DFT results

According to r2SCAN on r2SCAN+rVV10 geometries, a C atom (in C2H6AlO3; bonded to 2 H, O and Al) of the adsorbed product of the step O-AlMe2* + O3 → O-AlMe(CH2-OOOH)* (earlier: AlMe3 monomer binds at O-H and loses Me as CH4) on (101)-oriented α-cristobalite SiO2 with a single-silanol surface concentration of 4.9 × 10¹⁴ cm⁻² (coverage 0.61 × 10¹⁴ cm⁻²) (remark: the product may have lower forms) has an initial-state Bader charge of C (no core hole) of -0.21 e, a Bader charge on core-ionised C, counting the hole's positive charge of -0.82 e and a gain in QTAIM electron population of the adsorbate due to the core hole (exaggerates the charge transfer) of 0.10.

At the r²SCAN level, As at the Si position complexed with O at the C position in 4H-silicon carbide (No. 186) (4H polytype, charge +1, on the C site with 4 Si at 1.88 to 1.90 Å and the Si site with 4 C at 1.88 to 1.89 Å, atom: C with 3 Si at 1.85 to 1.90 Å and 1 As at 1.97 Å, 2.0 Å from the defect) shows a ground-state partial charge on carbon from Bader analysis of -2.30 e and a Δq_Bader(C) relative to the pristine bulk of 0.43 e.

According to r2SCAN on r2SCAN+rVV10 geometries, a C atom (bonded to 3 H and C; C-C 1.48 Å) of intact adsorbed acetylacetone (enol) on adsorbate-free (111) surface of CoSi2 with Si/Co/Si as its top three atomic layers (coverage 0.91 × 10¹⁴ cm⁻²) has an initial-state Bader charge of C (no core hole) of -0.01 e, a Bader charge on core-ionised C, counting the hole's positive charge of -1.16 e and a gain in QTAIM electron population of the adsorbate due to the core hole (exaggerates the charge transfer) of 0.54.

At the r2SCAN on r2SCAN+rVV10 geometries level, a C atom (bonded to 2 H and 2 C) of intact adsorbed EtCOOH on uncovered (111) face of iridium (coverage 0.98 × 10¹⁴ cm⁻²) (remark: the hole is probably overscreened in this small cell; a charge-transfer final state, so the main line may lie higher) shows a Bader charge on core-ionised C, counting the hole's positive charge of -1.07 e and a gain in QTAIM electron population of the adsorbate due to the core hole (exaggerates the charge transfer) of 0.42.

At the r2SCAN on r2SCAN+rVV10 geometries level, a C atom (bonded to 3 H and Si; C-Si 1.87 Å; one of 3 alike) of intact adsorbed SiMe4 on bare Rh(111) (coverage 1.01 per nm²) (remark: the hole is probably overscreened in this small cell; a charge-transfer final state, so the main line may lie higher) shows a Bader charge on core-ionised C, counting the hole's positive charge of -1.39 e and a gain in QTAIM electron population of the adsorbate due to the core hole (exaggerates the charge transfer) of 0.44.

According to r2SCAN on r2SCAN+rVV10 geometries, a C atom (bonded to H and 2 C, and to Mo of the surface; C-C 1.43 to 1.45 Å, C-surface Mo 2.55 Å; one of 3 alike) of intact adsorbed benzene on uncovered (110) face of molybdenum (coverage 0.89 × 10¹⁴ cm⁻²) has an initial-state Bader charge of C (no core hole) of -0.27 e, a Bader charge on core-ionised C, counting the hole's positive charge of -1.25 e and a gain in QTAIM electron population of the adsorbate due to the core hole (exaggerates the charge transfer) of 0.83.

At the r2SCAN on r2SCAN+rVV10 geometries level, a C atom (in C3H5O2; bonded to 2 O and C) of reacted EtCOOH (split into C3H5O2 (on Ti) and H (on Ti)) on pristine TiN(100) (coverage 0.86 × 10¹⁴ cm⁻²) (remark: other products may be lower) shows an initial-state Bader charge of C (no core hole) of 1.64 e, a Bader charge on core-ionised C, counting the hole's positive charge of 0.39 e and a gain in QTAIM electron population of the adsorbate due to the core hole (exaggerates the charge transfer) of 0.92.

According to r²SCAN, C on P's site at the antiphase boundary on (110) in InP (F-43m) (after sliding sideways from the ideal structure, charge -1) has a QTAIM charge of C in the site adjacent to the fault plane of -1.44 e, a dNN(C), site closest to fault plane of 1.857 Å, a net atomic charge of C from Bader analysis, far from the fault of -1.38 e and a nearest-neighbor distance of C far from the fault of 2.22 Å.

At the r2SCAN on r2SCAN+rVV10 geometries level, a C atom (in CH4AlO; bonded to 3 H and Al) of the adsorbed product of the step O-AlMe2* + H2O → O-AlMe(OH)* + CH4 (earlier: AlMe3 monomer binds at O-H and loses Me as CH4) on hydroxylated α-Al2O3(0001) surface with 15.3 bridging OH groups per nm² (coverage 0.73 × 10¹⁴ cm⁻²) (remark: the product may have lower forms) shows an initial-state Bader charge of C (no core hole) of -0.64 e, a Bader charge on core-ionised C, counting the hole's positive charge of -1.33 e and a gain in QTAIM electron population of the adsorbate due to the core hole (exaggerates the charge transfer) of 0.10.

At the r2SCAN on r2SCAN+rVV10 geometries level, a C atom (bonded to O and W, and to O of the surface) of intact adsorbed W(CO)6 on monoclinic HfO2(-111) hydroxylated to 2.3 bridged and 2.3 terminal OH groups/nm² (coverage 0.76 × 10¹⁴ cm⁻²) (remark: a bond of the surface opens) shows an initial-state Bader charge of C (no core hole) of 1.20 e.

According to r2SCAN on r2SCAN+rVV10 geometries, a C atom (in C6H16HfN2; bonded to 3 H and N; one of 2 alike) of the adsorbed product of the step N-H* + N-Hf(NEtMe)3* → (N)2Hf(NEtMe)2* + HNEtMe (earlier: Hf(NEtMe)4 binds at N-H and loses NEtMe as HNEtMe) on β-Si3N4(0001) with 6.0 NH2 and 6.0 NH per nm² (coverage 0.67 per nm²) (remark: the product may have lower forms) has an initial-state Bader charge of C (no core hole) of 0.36 e, a Bader charge on core-ionised C, counting the hole's positive charge of -0.76 e and a gain in QTAIM electron population of the adsorbate due to the core hole (exaggerates the charge transfer) of 0.15.

At the r2SCAN on r2SCAN+rVV10 geometries level, a C atom (bonded to 2 H and 2 C) of intact adsorbed EtCOOH on bare C54-TiSi2(001) (coverage 0.64 per nm²) (remark: the thin slab distorts; the surface is metastable, as it has a lower form; a bond of the surface opens) shows an initial-state Bader charge of C (no core hole) of 0.07 e, a Bader charge on core-ionised C, counting the hole's positive charge of -1.05 e and a gain in QTAIM electron population of the adsorbate due to the core hole (exaggerates the charge transfer) of 0.37.